Computed values

At the PBEsol level, Ba2IrPdIn4 (space group Amm2) shows a volume of 25.4 Å³/atom.
According to WC, the neutral point defect Cu_i in ordered In0.125Al0.875P0.625As0.375 (space group Cm) (32-atom host supercell, chemical potentials taken from the elemental phases) (remark: doubtful: it includes the strain energy of another functional's geometry) has a defect formation energy of 1.77 eV.
According to HSE06+D3(BJ), Ca2CdI6 (space group C2/m) has a calculated largest spacing between adjacent energy levels near the Fermi level of 3.463 eV and a calculated gap between the highest occupied and lowest unoccupied levels of 3.463 eV.
At the PET-OMat-S (machine-learned potential) level, Ti2V3Si4 (space group P21/c) shows a frequency of the lowest Γ-point optical mode (negative values denote imaginary frequencies) of 149.0 cm⁻¹.